Calculated properties

| Compound | Space group | System | Functional | Remark | Result |
|---|---|---|---|---|---|
| monoclinic Na6CdSn2 | C2/m | at 2 GPa | PBEsol+SOC | - | DOS within ~0.2 eV of EF 0.158 states/eV per atom |
| tetragonal Ag7Pd2 | I4/mmm | on the lattice of Ag7Cu2 | DFT-r2SCAN | doubtful | DOS within ~0.2 eV of EF 0.293 states/eV per atom |
| orthorhombic MoFe2B4 | Immm | +2% biaxial strain in the (001) plane | DFT-PBEsol | - | calculated energy gap 0.00 eV |
| orthorhombic Sr3Ni2O5 | Cmmm | - | DFT-r2SCAN | - | DOS within ~0.2 eV of EF 0.395 states/eV per atom; largest local magnetic moment (spin contribution) 0.047 μ_B |
| FeMn2PtNi4 | Pmmm | - | PBEsol+SOC | not the ground state | DOS within ~0.2 eV of EF 1.038 states/eV per atom; largest local magnetic moment (spin contribution) 3.384 μ_B; maximum absolute local orbital moment 0.079 μ_B |
| orthorhombic InSb | Cmcm | +1% biaxial strain in the (100) plane | DFT (LDA) | - | DOS within ~0.4 eV of EF 0.399 states/eV per atom; strain-induced change in total energy 2.033 meV per atom; mean in-plane stress σ∥ (positive = tensile) 1.115 GPa |
| trigonal CoNi3Mn2 | P3m1 | - | DFT-PBEsol | - | cell volume per atom 10.3 A^3/atom |
| rhombohedral Zr4Te3SeH4I4 | R3m | - | rVV10 | without LO-TO splitting | ω_max(Γ) 1024 cm^-1 |
| monoclinic Y5Si2O12 | C2/m | - | DFT-r2SCAN | - | calculated energy gap 0.00 eV |
| NbGe2O6 | P-31m | - | PBEsol+DMFT | - | largest lasting magnetic moment of any d shell in the paramagnetic regime 0.720 μ_B; max. instantaneous d moment 1.482 μ_B; QP mass enhancement 2.533 |
| 2H-WS2 | - | +2.4% shear strain between [11-20] and [1-100] | r²SCAN+D3(BJ) | doubtful | average electron effective mass 0.54 m_0 |
| rhombohedral ZnGa2AsPO7 | R3 | - | sX-LDA | - | calculated direct band gap 3.806 eV |
| orthorhombic TaRuCoAl | Pmmm | - | HSEsol | - | DOS within ~0.2 eV of EF 0.291 states/eV per atom; near-EF spin polarization 83.66 %; largest local magnetic moment (spin contribution) 1.503 μ_B |
| tetragonal Al3Mo2Cu | P4/mmm | +2% biaxial strain in the (001) plane | PET-OMAD-S (machine-learned potential) | - | strain-induced change in total energy 8.821 meV per atom; mean in-plane stress σ∥ (positive = tensile) 4.830 GPa |
| orthorhombic Mg2ZnAs2 | Ibam | - | BLYP | - | calculated energy gap 0.00 eV |
| trigonal IrCo5Ni4 | P3m1 | at 2.5 GPa | DFT-r2SCAN | - | net spin moment 1.26 μB/atom |